First-principles data

Formula & System & Theory & Remark & Result \\
\hline
amorphous-phase InGaZnO$_4$ & O atom (bonded to 1 In, 1 Ga and 1 Zn; 3.11 Å from the defect) at an O vacancy holding one H (charge +1; as H on metal; the missing O was bonded to 1 In and 2 Zn; nearest metals Zn at 2.0 Å, In at 2.1 Å, Zn at 2.3 Å, Ga at 2.8 Å and Ga at 3.0 Å) & r²SCAN & not checked against measurements; a learned potential made the glass; without the cell's charged background, about 0.2 eV higher per unit of positive charge; with the core hole its sign may differ & initial-state O 1s binding energy relative to the average for oxygen in the defect-free film 0.07 eV; initial-state oxygen 1s core-electron binding energy minus that of the same atom without the defect 0.05 eV \\
a-In–Ga–Zn–O with cation ratio In:Ga:Zn = 2:2:1 & O atom (bonded to 2 In and 2 Ga; to 2 In and 1 Ga without the defect; 3.34 Å from the defect) at interstitial H (charge -1; as a hydroxyl; nearest metals Ga at 2.7 Å, In at 2.7 Å, In at 2.8 Å, In at 2.9 Å and In at 3.1 Å) & r²SCAN & not checked against measurements; a learned potential made the glass; metals trap two of the electrons, and in HSE06 such forms are almost never as stable as charge +1; without the cell's charged background, about 0.2 eV higher per unit of positive charge; with the core hole its sign may differ & initial-state O 1s binding energy relative to the average for oxygen in the defect-free film -0.53 eV; initial-state oxygen 1s core-electron binding energy minus that of the same atom without the defect -0.03 eV \\
a-In–Ga–Zn–O with cation ratio In:Ga:Zn = 3:1:2 & O atom (neighbours Ga at 1.82 Å (which has 4 O), Zn at 1.91 Å (4 O), In at 2.13 Å (6 O)), defect-free, quenched sample 7 & r²SCAN & not checked against measurements; a learned potential made the glass & initial-state O 1s binding energy relative to the average for oxygen in the defect-free film -0.10 eV \\
amorphous Ga-Zn mixed oxide with a molar Ga-to-Zn ratio of 1:2 & O atom (bonded to 1 Ga and 3 Zn; 3.30 Å from the defect) at interstitial H (charge -1; as a hydroxyl; nearest metals Ga at 2.3 Å, Ga at 2.5 Å, Ga at 2.6 Å, Zn at 3.1 Å and Zn at 3.1 Å) & r²SCAN & not checked against measurements; a learned potential made the glass; metals trap two of the electrons, and in HSE06 such forms are almost never as stable as charge +1; without the cell's charged background, about 0.2 eV higher per unit of positive charge; with the core hole its sign may differ & initial-state O 1s binding energy relative to the average for oxygen in the defect-free film -0.17 eV; initial-state oxygen 1s core-electron binding energy minus that of the same atom without the defect -0.11 eV \\
amorphous In-Zn mixed oxide with a molar In-to-Zn ratio of 1:5 & O atom (bonded to 1 In and 3 Zn; 3.33 Å from the defect) at interstitial H (charge -1; as a hydroxyl; nearest metals Zn at 2.3 Å, Zn at 2.3 Å, Zn at 2.6 Å, Zn at 2.7 Å and Zn at 2.9 Å) & r²SCAN & not checked against measurements; a learned potential made the glass; it may ionize in a larger cell; metals trap two of the electrons, and in HSE06 such forms are almost never as stable as charge +1; without the cell's charged background, about 0.2 eV higher per unit of positive charge; with the core hole its sign may differ & initial-state O 1s binding energy relative to the average for oxygen in the defect-free film -0.75 eV; initial-state oxygen 1s core-electron binding energy minus that of the same atom without the defect -0.15 eV \\
a-In–Ga–Zn–O with cation ratio In:Ga:Zn = 4:2:3 & O atom (bonded to 2 In and 1 Ga; 3.10 Å from the defect) at an O vacancy holding two H (charge +2; as one H on metal and a hydroxyl; the missing O was bonded to 1 In, 1 Ga and 2 Zn; nearest metals Ga at 1.8 Å, Zn at 2.1 Å, In at 2.5 Å, Zn at 2.9 Å and Zn at 3.5 Å) & r²SCAN & not checked against measurements; a learned potential made the glass; without the cell's charged background, about 0.2 eV higher per unit of positive charge; with the core hole its sign may differ & initial-state O 1s binding energy relative to the average for oxygen in the defect-free film 0.15 eV; initial-state oxygen 1s core-electron binding energy minus that of the same atom without the defect 0.16 eV \\
amorphous In-Ga mixed oxide with a molar In-to-Ga ratio of 1:2 & O atom (bonded to 3 Ga; 2.31 Å from the defect) at an O vacancy holding one H (charge -1; as H on metal; the missing O was bonded to 4 Ga; nearest metals Ga at 1.7 Å, Ga at 2.0 Å, Ga at 2.2 Å, Ga at 2.2 Å and Ga at 3.3 Å) & r²SCAN & not checked against measurements; a learned potential made the glass; it may ionize in a larger cell; metals trap two of the electrons, and in HSE06 such forms are almost never as stable as charge +1; without the cell's charged background, about 0.2 eV higher per unit of positive charge; with the core hole its sign may differ & initial-state O 1s binding energy relative to the average for oxygen in the defect-free film 0.36 eV; initial-state oxygen 1s core-electron binding energy minus that of the same atom without the defect 0.53 eV \\
amorphous In-Ga-Zn oxide (In:Ga:Zn = 3:1:1) & O atom (bonded to 1 In, 1 Ga and 1 Zn; 2.92 Å from the defect) at an O vacancy (charge +2; the missing O was bonded to 2 In and 2 Zn; nearest metals Zn at 2.2 Å, Zn at 2.7 Å, In at 2.9 Å, Ga at 3.1 Å and Ga at 3.1 Å) & r²SCAN & not checked against measurements; a learned potential made the glass; without the cell's charged background, about 0.2 eV higher per unit of positive charge; with the core hole its sign may differ & initial-state O 1s binding energy relative to the average for oxygen in the defect-free film 0.37 eV; initial-state oxygen 1s core-electron binding energy minus that of the same atom without the defect 0.24 eV \\
amorphous In-Zn oxide (In:Zn = 1:2) & O atom (bonded to 1 In and 3 Zn; 2.64 Å from the defect) (the lower in shift of 2 such) at an O vacancy holding one H (charge -1; as H on metal; the missing O was bonded to 2 In and 2 Zn; nearest metals Zn at 1.9 Å, Zn at 2.0 Å, In at 2.2 Å, In at 2.4 Å and Zn at 3.3 Å) & r²SCAN & not checked against measurements; a learned potential made the glass; it may ionize in a larger cell; metals trap two of the electrons, and in HSE06 such forms are almost never as stable as charge +1; without the cell's charged background, about 0.2 eV higher per unit of positive charge; with the core hole its sign may differ & initial-state O 1s binding energy relative to the average for oxygen in the defect-free film -0.16 eV; initial-state oxygen 1s core-electron binding energy minus that of the same atom without the defect 0.12 eV \\
amorphous In-Ga-Zn oxide (In:Ga:Zn = 1:2:1) & O atom (bonded to 3 Ga; 3.56 Å from the defect) at interstitial H (charge -1; as H on metal; nearest metals Ga at 1.6 Å, Zn at 2.1 Å, Ga at 2.7 Å, Ga at 3.1 Å and Ga at 3.2 Å) & r²SCAN & not checked against measurements; a learned potential made the glass; usually not the lowest form at this charge; includes a lasting rearrangement of the glass; without the cell's charged background, about 0.2 eV higher per unit of positive charge; with the core hole its sign may differ & initial-state O 1s binding energy relative to the average for oxygen in the defect-free film -0.07 eV; initial-state oxygen 1s core-electron binding energy minus that of the same atom without the defect 0.06 eV \\
amorphous In-Zn mixed oxide with a molar In-to-Zn ratio of 1:3 & O atom (bonded to 3 In and 1 Zn; 3.77 Å from the defect) at an O vacancy holding one H (charge -1; as H on metal; the missing O was bonded to 3 In and 1 Zn; nearest metals In at 1.7 Å, Zn at 2.0 Å, Zn at 2.2 Å, Zn at 2.7 Å and Zn at 3.0 Å) & r²SCAN & not checked against measurements; a learned potential made the glass; it may ionize in a larger cell; metals trap two of the electrons, and in HSE06 such forms are almost never as stable as charge +1; without the cell's charged background, about 0.2 eV higher per unit of positive charge; with the core hole its sign may differ & initial-state O 1s binding energy relative to the average for oxygen in the defect-free film 0.12 eV; initial-state oxygen 1s core-electron binding energy minus that of the same atom without the defect 0.15 eV \\
a-In–Ga–Zn–O with cation ratio In:Ga:Zn = 1:3:6 & O atom (bonded to 1 In, 1 Ga and 2 Zn; 3.09 Å from the defect) at an O vacancy (charge +2; the missing O was bonded to 1 In and 2 Zn; nearest metals In at 2.3 Å, Zn at 2.6 Å, Zn at 2.9 Å, Zn at 2.9 Å and Zn at 3.1 Å) & r²SCAN & not checked against measurements; a learned potential made the glass; without the cell's charged background, about 0.2 eV higher per unit of positive charge; with the core hole its sign may differ & initial-state O 1s binding energy relative to the average for oxygen in the defect-free film 0.35 eV; initial-state oxygen 1s core-electron binding energy minus that of the same atom without the defect 0.37 eV \\
a-In–Ga–Zn–O with cation ratio In:Ga:Zn = 1:3:2 & O atom (bonded to 2 Ga and 1 Zn; to 2 Ga and 2 Zn without the defect; 2.54 Å from the defect) at interstitial H (charge -1; as H on metal; nearest metals Ga at 1.6 Å, Ga at 2.4 Å, Zn at 2.4 Å, Ga at 2.8 Å and Zn at 2.9 Å) & r²SCAN & not checked against measurements; a learned potential made the glass; usually not the lowest form at this charge; includes a lasting rearrangement of the glass; without the cell's charged background, about 0.2 eV higher per unit of positive charge; with the core hole its sign may differ & initial-state O 1s binding energy relative to the average for oxygen in the defect-free film -0.18 eV; initial-state oxygen 1s core-electron binding energy minus that of the same atom without the defect -0.24 eV \\
amorphous-phase In$_2$O$_3$ & O atom (bonded to 3 In; 3.81 Å from the defect) (the higher in shift of 2 such) at interstitial H (charge -1; as a hydroxyl; nearest metals In at 2.6 Å, In at 2.7 Å, In at 2.8 Å, In at 2.8 Å and In at 3.1 Å) & r²SCAN & not checked against measurements; a learned potential made the glass; it may ionize in a larger cell; metals trap two of the electrons, and in HSE06 such forms are almost never as stable as charge +1; includes a lasting rearrangement of the glass; without the cell's charged background, about 0.2 eV higher per unit of positive charge; with the core hole its sign may differ & initial-state O 1s binding energy relative to the average for oxygen in the defect-free film -0.53 eV; initial-state oxygen 1s core-electron binding energy minus that of the same atom without the defect -0.65 eV \\
a-In–Ga–Zn–O with cation ratio In:Ga:Zn = 2:1:1 & O atom (bonded to 3 In; 3.83 Å from the defect) at interstitial H (charge -1; as a hydroxyl; nearest metals In at 2.6 Å, Zn at 2.6 Å, In at 2.6 Å, In at 2.6 Å and Zn at 2.7 Å) & r²SCAN & not checked against measurements; a learned potential made the glass; it may ionize in a larger cell; metals trap two of the electrons, and in HSE06 such forms are almost never as stable as charge +1; without the cell's charged background, about 0.2 eV higher per unit of positive charge; with the core hole its sign may differ & initial-state O 1s binding energy relative to the average for oxygen in the defect-free film -0.47 eV; initial-state oxygen 1s core-electron binding energy minus that of the same atom without the defect 0.08 eV \\
amorphous Ga-Zn oxide (Ga:Zn = 5:1) & O atom (bonded to 3 Ga; 2.50 Å from the defect) at an O vacancy holding two H (charge 0; as two H on metals; the missing O was bonded to 3 Ga; nearest metals Ga at 1.6 Å, Ga at 2.0 Å, Ga at 2.1 Å, Ga at 3.5 Å and Ga at 3.5 Å) & r²SCAN & not checked against measurements; a learned potential made the glass; with the core hole its sign may differ & initial-state O 1s binding energy relative to the average for oxygen in the defect-free film 0.11 eV; initial-state oxygen 1s core-electron binding energy minus that of the same atom without the defect -0.31 eV \\
a-In–Ga–Zn–O with cation ratio In:Ga:Zn = 4:1:1 & O atom (bonded to 3 In; 3.25 Å from the defect) at an O vacancy (charge +2; the missing O was bonded to 1 In, 1 Ga and 2 Zn; nearest metals In at 2.3 Å, Zn at 2.4 Å, Zn at 2.5 Å, Ga at 3.1 Å and Zn at 3.2 Å) & r²SCAN & not checked against measurements; a learned potential made the glass; includes a lasting rearrangement of the glass; without the cell's charged background, about 0.2 eV higher per unit of positive charge; with the core hole its sign may differ & initial-state O 1s binding energy relative to the average for oxygen in the defect-free film -0.44 eV; initial-state oxygen 1s core-electron binding energy minus that of the same atom without the defect 0.42 eV \\
amorphous-phase Ga$_2$O$_3$ & O atom (bonded to 4 Ga; 3.08 Å from the defect) at an O vacancy holding one H (charge +1; as H on metal; the missing O was bonded to 3 Ga; nearest metals Ga at 1.7 Å, Ga at 2.0 Å, Ga at 2.0 Å, Ga at 2.9 Å and Ga at 3.1 Å) & r²SCAN & not checked against measurements; a learned potential made the glass; without the cell's charged background, about 0.2 eV higher per unit of positive charge; with the core hole its sign may differ & initial-state O 1s binding energy relative to the average for oxygen in the defect-free film 0.34 eV; initial-state oxygen 1s core-electron binding energy minus that of the same atom without the defect 0.04 eV \\
a-In–Ga–Zn–O with cation ratio In:Ga:Zn = 5:1:6 & O atom (bonded to 1 In, 1 Ga and 2 Zn; 2.64 Å from the defect) at an O vacancy holding one H (charge -1; as H on metal; the missing O was bonded to 1 In, 1 Ga and 2 Zn; nearest metals Zn at 1.9 Å, Ga at 1.9 Å, In at 2.2 Å, Zn at 2.3 Å and Zn at 3.4 Å) & r²SCAN & not checked against measurements; a learned potential made the glass; it may ionize in a larger cell; metals trap two of the electrons, and in HSE06 such forms are almost never as stable as charge +1; without the cell's charged background, about 0.2 eV higher per unit of positive charge; with the core hole its sign may differ & initial-state O 1s binding energy relative to the average for oxygen in the defect-free film 0.05 eV; initial-state oxygen 1s core-electron binding energy minus that of the same atom without the defect 0.04 eV \\